Computed values

- ordered LiTa0.5Nb0.5O3 (space group R3), (11-20) biaxial strain, ε = +1.5%: HSE06@PBE calculated smallest direct gap 5.375 eV
- germanium: GFN1-xTB (tight binding) arithmetic mean of the Voigt and Reuss shear moduli 33.61 GPa, Hill-averaged Young's modulus 86.80 GPa, second-order elastic constant C11 104.7 GPa, second-order elastic constant C12 51.66 GPa, second-order elastic constant C44 39.40 GPa, Poisson's ratio νH in the Hill approximation 0.291; vs measured: shear modulus 54.8 GPa, Young's modulus 138 GPa, C11 128.9 GPa (single crystal, 298 K), C12 48.23 GPa (single crystal, 298 K), C44 67.7 GPa (diamond structure, 298 K), Poisson's ratio 0.27 (diamond, 300 K)
- Pb2SnSe2Te (space group P3m1), at 1.5 GPa: r2SCAN calculated band gap Eg 0.4 eV
- HfTa2Nb2N5 (space group I4mm), +1.5% biaxial strain in the (001) plane: PBEsol mean in-plane stress σ∥ (positive = tensile) 11.08 GPa
- HfPdSi2 (space group Pmma): PBE volume 16 Å^3/atom
- PtSe2, sheet: LAK ionization potential (IP) 6.0 eV
- AlAs2B3N2 (space group Pmm2), at a pressure of 6 GPa: rev-vdW-DF2 volume 12 Å^3/atom
- GeS7SbY3 (space group P3m1): HSE06 calculated smallest direct gap 1.751 eV